Calculated properties

r2SCAN+rVV10 predicts that CsTlTiBr6 [P312] has an ab-plane effective electron mass of 18 m0 and an electron effective mass along c of 11 m0.

r2SCAN predicts that Y8Sn5Ge [I-4] has a Fermi-level DOS projected onto Y 4d orbitals (per eV per Y atom) of 0.15, a Fermi-level DOS projected onto Sn 5s orbitals (per eV per Sn atom) of 0.001, a Fermi-level DOS projected onto Sn 5p orbitals (per eV per Sn atom) of 0.009, a Fermi-level DOS projected onto Ge 4s orbitals (per eV per Ge atom) of 0.001 and a Fermi-level DOS projected onto Ge 4p orbitals (per eV per Ge atom) of 0.007.

r2SCAN predicts that AlZnPt2Co2Ti2 [P-4m2, No. 115] has a largest sphere-integrated spin magnetic moment of 1.66 Bohr magnetons, a splitting between spin-up and spin-down bands averaged over the top 1 eV of filled states of 0.060 eV, an avg. spin splitting (CBM to CBM + 1 eV) of 0.043 eV and an energy of the lowest competing magnetic order relative to the lowest altermagnetic order of -1.7 meV per magnetic atom.

r2SCAN gives Ga8Pt6Ge [R-3, No. 148] a 4s-projected electron count per Ge site in the occupied bands of 1.5, a mean energy of the filled germanium 4s states measured from the Fermi level of -9.14 eV, a 4p-projected electron count per Ge site in the occupied bands of 2.6 and a mean energy of the filled germanium 4p states measured from the Fermi level of -4.87 eV.

r2SCAN+rVV10 predicts that AuTe2Cl [Cmcm, No. 63] has a Te-site Vzz of 35.4 ×10²¹ V/m², a quadrupole asymmetry parameter for tellurium of 0.09, a Cl-site Vzz of -5.04 ×10²¹ V/m², a quadrupole asymmetry parameter for chlorine of 0.40, a Cl quadrupolar coupling magnitude of 9.96 MHz and a highest zero-field quadrupole resonance frequency of the Cl nuclei of 5.11 MHz.

r2SCAN+U shifted to the HSE06 gap predicts that Cr2Mg3O8 [C2221, No. 20] has a calculated excess of the optical onset over the energy gap of 0.00 eV, a direct optical absorption onset E_onset at 10 μm⁻¹ of 2.14 eV, an α_direct at λ = 589 nm of 0.00 per μm and a theoretical maximum power conversion efficiency of a 0.5 μm thick solar cell from direct absorption of 15.6 %.

r2SCAN predicts that V2AgLiO4F4 [P2/c, No. 13] has a V-site Vzz of -2.40 ×10²¹ V/m², a quadrupole asymmetry parameter for vanadium of 0.71, a V quadrupolar coupling magnitude of 3.02 MHz and a highest zero-field quadrupole resonance frequency of the V nuclei of 0.612 MHz.

r2SCAN predicts that AlSrB3O6F2 [P21/c, No. 14] has a K/μ of 1.79, a speed of sound (longitudinal) of 5.97 km s⁻¹, a transverse speed of sound of 3.38 km s⁻¹, an average sound velocity of 3.76 km s⁻¹, a Debye temperature of 497 K and a κ_min of 1.4 W/m-K.

r2SCAN+rVV10 gives C26H39Cl2DyN2O4 [C2, No. 5] a Cl quadrupolar coupling magnitude of 3.75 MHz and a highest zero-field quadrupole resonance frequency of the Cl nuclei of 1.88 MHz.

r2SCAN predicts that GaCu8Sc3 [R3m, No. 160] has a C11 of 189 GPa, a C12 of 94.0 GPa, a C13 of 82.4 GPa, a C33 of 195 GPa, a C44 of 42.4 GPa and a C14 of -7.5 GPa.

r2SCAN gives GaRu3Nb2 [P4/mmm, No. 123] a 450 nm reflectance of 56 %, a 550 nm reflectance of 56 %, a 633 nm reflectance of 55 % and a 650 nm reflectance of 55 %.

r2SCAN predicts that AuLaSi2 [Cmcm, No. 63] has a 3p-projected electron count per Si site in the occupied bands of 2.9 and a mean energy of the filled silicon 3p states measured from the Fermi level of -3.73 eV.

r2SCAN gives benitoite-type ZrBaSi3O9 a 2p-projected electron count per O site in the occupied bands of 5.1 and an occupied O 2p band center relative to the valence band maximum of -2.45 eV.

r2SCAN+rVV10 predicts that CsAg3Se2 [P-3m1] has a formation energy per atom of -0.5 eV atom⁻¹.

r2SCAN gives CaBiO2Cl [P21/m] an incompressibility of 50 GPa.

r2SCAN+U predicts that Li2MnAlO4 [P21/c] has a formation energy per atom of -2.5 eV atom⁻¹.

r2SCAN predicts that ZnRhY [Pnma, No. 62] has a C11 of 154 GPa, a C12 of 89.6 GPa, a C13 of 73.3 GPa, a C22 of 134 GPa, a C23 of 107 GPa and a C33 of 161 GPa.

r2SCAN predicts that CeP2 [P21/c, No. 14] has a Fermi-level DOS projected onto Ce 5d orbitals (per eV per Ce atom) of 0.088, a Fermi-level DOS projected onto Ce 4f orbitals (per eV per Ce atom) of 0.79 and a Fermi-level DOS projected onto P 3p orbitals (per eV per P atom) of 0.030.

r2SCAN+U+rVV10 shifted to the HSE06 gap gives VTl2Cl4 [I4/mmm, No. 139] a refractive index perpendicular to the c axis at 589 nm of 2.04 and a n (E ∥ c, λ = 589 nm) of 2.07.

r2SCAN predicts that Rh4TiMg3 [P4/mmm, No. 123] (remark: metallic, and in good metals electrons carry most of the heat) has a carrier thermal conductivity at 300 K according to the Wiedemann–Franz law of 110 W/m-K, a K/μ of 1.98, a speed of sound (longitudinal) of 5.73 km s⁻¹, a transverse speed of sound of 3.15 km s⁻¹, an average sound velocity of 3.51 km s⁻¹, a Debye temperature of 428 K and a κ_min of 1.1 W/m-K.

r2SCAN predicts that Ru2LaCP [Cmcm, No. 63] has a worst-axis ρ0λ of 45.6 ×10⁻¹⁶ Ω m².

r2SCAN predicts that vlodavetsite (Ca2Al(SO4)2ClF2·4H2O) has a 3p-projected electron count per Cl site in the occupied bands of 5.8, an occupied Cl 3p band center relative to the valence band maximum of -0.36 eV, a 2p-projected electron count per O site in the occupied bands of 5.0, an occupied O 2p band center relative to the valence band maximum of -3.25 eV, a 2p-projected electron count per F site in the occupied bands of 5.7 and an occupied F 2p band center relative to the valence band maximum of -3.36 eV.

r2SCAN+rVV10 gives La2SrTe4 [Imma, No. 74] an electron effective mass along b of 0.33 m0, an electron effective mass along [100] of 0.33 m0 and an electron effective mass along c of 1.7 m0.

r2SCAN+U shifted to the HSE06 gap gives MnCa2O4 [Pbam, No. 55] a n∞ of 2.16, an optical dielectric constant of 4.65, a 589 nm refractive index of 2.27, a long-wavelength birefringence of 0.177, an optical anisotropy Δn (589 nm) of 0.237 and an Abbe number Vd of 13.